Computed values

Within DFT-PBEsol, the band of the antisymmetric Si-H stretch of SiH3 bonded to Si (one mode per cell) at the reacting site before the step SiH3* → SiH* + H2(g) (at two bonded surface atoms (Si-SiH3 and Si-H)) on Si(110) with adsorbed H covering the rest of the surface (cell area 1.3 nm²) is found to have a harmonic frequency of 2136 cm⁻¹.
Within DFT-PBEsol, the band of the Hf-O stretch of OH bonded to Hf (the 3rd highest in wavenumber of 3 such; 2 modes per cell) at the reacting site before the step Hf-O-H* + HfCl4 → Hf-O-HfCl3* + HCl (earlier: HfCl4 binds at O-H and loses Cl as HCl, then H2O replaces the grafted group's Cl with OH, releasing HCl (three times)) on α-cristobalite SiO2(101) with 4.9 single silanols per nm² (1.6 nm² cell) (remark: such values missed their lab check in r2SCAN+rVV10) is found to have an intensity-weighted average harmonic wavenumber of 532 cm⁻¹.